First-principles data

- epsilon1-copper germanide, cell chosen so that a < b: PBEsol + Boltzmann transport (remark: the same calculation in r2SCAN missed its lab check) λ$_{a}$ at 295 K, electron mean free path from (ρλ)_a/ρ$_{ph}$,a 14.1 nm, EMFP at 295 K, ∥ b (ρλ product / phonon-limited resistivity) 12.4 nm, EMFP at 295 K, ∥ c (ρλ product / phonon-limited resistivity) 12.2 nm, current-weighted electron mean free path along the a axis at 295 K 14.6 nm, b-axis electron mean free path at 295 K (current-weighted average) 12.9 nm, current-weighted electron mean free path along the c axis at 295 K 12.8 nm
- gas-phase reaction B(tBu)3 → BH(tBu)2 + Me2C=CH2: transition-state theory on PBE0-D3(BJ) (remark: not checked against measurements) log10 k∞ (s⁻¹) at 200 °C -0.1, log10 k∞ (s⁻¹) at 300 °C 2.2, log10 k∞ (s⁻¹) at 400 °C 3.8
- Pt(acac)2 adsorbed on Si-terminated PtSi(011) (axes b < a < c), acac: acetylacetonate: detailed balance with unit sticking on r2SCAN+rVV10//rev-vdW-DF2 (remark: the same calculation in rev-vdW-DF2 missed its lab check on binding energies) log10 of the thermal desorption rate constant k$_{des}$ in s⁻¹ at 200 °C -9.6, log10 of the thermal desorption rate constant k$_{des}$ in s⁻¹ at 300 °C -4.8, log10 of the thermal desorption rate constant k$_{des}$ in s⁻¹ at 400 °C -1.5
- amorphous indium gallium zinc oxide with an atomic ratio of In:Ga:Zn = 10:1:1, In atom (bonded to 5 O; 2.95 Å from the defect) at an O vacancy (charge 0; the missing O was bonded to 3 In; nearest metals In at 2.0 Å, In at 2.1 Å, In at 2.3 Å, In at 2.9 Å and Zn at 3.2 Å): LAK on r2SCAN geometries (remark: such values missed their lab check, which had only other elements; a learned potential made the glass; it may ionize in a larger cell) C_Q(¹¹⁵In) -164 MHz